Calculated properties

We ran r2SCAN+U on LiCrSiO4 (Cmcm, orthorhombic) and found that its net magnetic moment is 0.00 μB/atom.
We ran PBEsol+DMFT at 600 K with a fixed double counting, paramagnetic on LuCo3 (R-3m, rhombohedral) (double counting: fixed, kelvin: 600) and found that its paramagnet's gap by DMFT is 0.0 eV, its mass enhancement by DMFT is 1.9, its electronic heat capacity coefficient γ by DMFT, per formula unit is 39.3 mJ/(mol K²), its paramagnet's largest lasting local moment along one axis by DMFT is 0.7 μB and its largest instantaneous local moment along one axis by DMFT is 1.56 μB.
When Hf2MnNi (Fm-3m) is calculated with DFT-r2SCAN, the volume is 15.7 Å³/atom.
When Ta7S (P4/nmm) (no spin) is calculated with r2SCAN+rVV10, the formation energy is -0.27 eV/atom.
When Mg2FeGeO6 (Cc, monoclinic) is calculated with DFT-r2SCAN, the formation energy is -2.15 eV/atom.
When FeMoCl6 (P-62m, hexagonal) is calculated with r2SCAN+U+rVV10, the density is 3.05 g/cm³ and the energy above competing phases is 51 meV/atom.
When NaBeAlP2 (P3m1, trigonal) is calculated with DFT-HSE06, the volume is 17.9 Å³/atom.
We ran DFT-PBE on Ta5IrB2 (I4/mcm, tetragonal) and found that its net magnetic moment is 0.00 μB/atom.